DFT results

Crystal; Method; Remark; log10 of the forward rate coefficient in s⁻¹ at 200 °C; log10 of the forward rate coefficient in s⁻¹ at 300 °C; log10 of the forward rate coefficient in s⁻¹ at 400 °C; Common logarithm of the rate constant of the back reaction in s⁻¹ per site, at 300 °C and unit coverages
formation of ScCl2* and CH3C(CH2)CH3* from Sc(CH3C(CH2)CH3)Cl2* on Al3Sc(111) terminated by both Al and Sc atoms; harmonic transition-state theory on optB88-vdW//rev-vdW-DF2; "the same calculation in rev-vdW-DF2 missed its lab check on barriers; only an estimate, as no saddle converged"; 7.3; 8.3; 9.0; 11.7